Computed values

WIrO4 (Cmmm)
functional: PET-OMat-S (machine-learned potential)
remark: doubtful: it relaxed to a cell whose proportions differ from the given one's by over 8%
Voigt–Reuss–Hill shear modulus: 90.02 GPa
E_VRH: 240.5 GPa
ν_VRH: 0.336
longitudinal acoustic velocity (polycrystalline average): 5.873 km/s
aggregate shear-wave velocity V_S: 2.920 km/s
θ_D from elastic constants: 431.8 K

GaAl2Sb2As (Imm2, #44)
functional: DFT-PBE
Voigt–Reuss–Hill shear modulus: 31.57 GPa
E_VRH: 78.79 GPa
ν_VRH: 0.248
hardness (Vickers, empirical estimate): 4.767 GPa
longitudinal acoustic velocity (polycrystalline average): 4.637 km/s

YHF2 (P4/mmm, #123)
functional: DFT-PBEsol
Voigt–Reuss–Hill shear modulus: 25.74 GPa
E_VRH: 67.57 GPa
C11: 217.1 GPa
C12: 12.37 GPa
C13: 6.44 GPa

wurtzite SiGe
functional: Tersoff (force field)
Voigt–Reuss–Hill shear modulus: 56.95 GPa
E_VRH: 140.0 GPa
total-energy difference E − E_Pmma: 1.65 meV/atom
ν_VRH: 0.230
hardness (Vickers, empirical estimate): 8.599 GPa
longitudinal acoustic velocity (polycrystalline average): 6.424 km/s

GaAlP2 (R3m, #160)
functional: PET-OMAD-S+D3(BJ) (machine-learned potential)
Voigt–Reuss–Hill shear modulus: 43.80 GPa
E_VRH: 112.3 GPa
C11: 153.5 GPa
C12: 56.41 GPa
C13: 47.13 GPa
C33: 163.7 GPa

HfZrSn2O8 (P-4m2, #115)
functional: DFT-PBEsol
Voigt–Reuss–Hill shear modulus: 42.42 GPa
E_VRH: 117.7 GPa
C11: 314.0 GPa
C12: 94.11 GPa
C13: 133.6 GPa

Sc2In2GaN5 (R3m, #160)
functional: PET-OMat-S (machine-learned potential)
Voigt–Reuss–Hill shear modulus: 94.43 GPa
E_VRH: 241.2 GPa
C11: 334.8 GPa
C12: 123.3 GPa
C13: 86.26 GPa
C33: 360.2 GPa

Hf3TaC4 (Pm-3m, #221)
functional: MACE-MPA-0 (machine-learned potential)
Voigt–Reuss–Hill shear modulus: 223.3 GPa
E_VRH: 540.0 GPa
C11: 634.4 GPa
C12: 147.0 GPa
C44: 210.6 GPa
ν_VRH: 0.209

MnPtNi2 (C2/m, #12)
functional: MACE-MPA-0 (machine-learned potential)
Voigt–Reuss–Hill shear modulus: 79.16 GPa
E_VRH: 205.7 GPa
ν_VRH: 0.299
longitudinal acoustic velocity (polycrystalline average): 4.840 km/s
aggregate shear-wave velocity V_S: 2.591 km/s
θ_D from elastic constants: 367.0 K

t-ZrO2
functional: SevenNet-l3i5 (machine-learned potential)
Voigt–Reuss–Hill shear modulus: 42.93 GPa
E_VRH: 118.1 GPa
C11: 329.4 GPa
C12: 215.3 GPa
C13: 48.95 GPa
C33: 229.8 GPa
lab value: Young's modulus 200 GPa (tetragonal (Y-TZP), ceramic, yttria-stabilised); ZrO2 (monoclinic, P21/c): shear modulus 97 GPa (polycrystal, extrapolated to zero porosity)

Sn5Ge3 (P-43m, #215)
functional: DFT-PBE
Voigt–Reuss–Hill shear modulus: 25.71 GPa
E_VRH: 64.28 GPa
C11: 67.47 GPa
C12: 30.55 GPa
C44: 32.11 GPa
ν_VRH: 0.250

L10 NiFe (P4/mmm, #123)
functional: CHGNet 0.3.0 (machine-learned potential)
Voigt–Reuss–Hill shear modulus: 28.72 GPa
E_VRH: 79.01 GPa
C11: 163.2 GPa
C12: 43.74 GPa
C13: 103.7 GPa
C33: 145.4 GPa